DFT results

r²SCAN predicts that the lithium thallium yttrium sulfide LiTlY2S4 (space group #63) has a first-neighbor distance r(Li–S) of 2.34 Å, a first-neighbor distance r(Y–S) of 2.71 Å and a first-neighbor distance r(Tl–S) of 3.12 Å. r2SCAN+rVV10 predicts that KBa2AsO (space group #123) has a first-neighbor distance r(K–O) of 2.53 Å, a first-neighbor distance r(Ba–O) of 2.64 Å and a first-neighbor distance r(Ba–As) of 3.66 Å. r²SCAN gives Mg2Hg2OF6 (space group #227) a first-neighbor distance r(Mg–F) of 1.96 Å and a first-neighbor distance r(Hg–O) of 2.23 Å. r²SCAN gives Na2RuF6 (space group P42/mnm) a first-neighbor distance r(Ru–F) of 1.89 Å and a first-neighbor distance r(Na–F) of 2.23 Å. r²SCAN predicts that MgVPt6 intermetallic (space group #123) has a shortest Pt–Pt bond length of 2.72 Å, a first-neighbor distance r(V–Pt) of 2.72 Å and a first-neighbor distance r(Mg–Pt) of 2.76 Å. r2SCAN+rVV10 gives the lead iridium fluoride PbIrF7 (space group #2) a first-neighbor distance r(Ir–F) of 1.85 Å and a first-neighbor distance r(Pb–F) of 2.30 Å. r²SCAN predicts that Sc2Mn3Si5 (space group Ibam) has a first-neighbor distance r(Mn–Si) of 2.26 Å and a first-neighbor distance r(Sc–Si) of 2.78 Å. r²SCAN predicts that La6RhIn2 (space group P-62m) has a first-neighbor distance r(La–Rh) of 2.93 Å and a first-neighbor distance r(La–In) of 3.42 Å.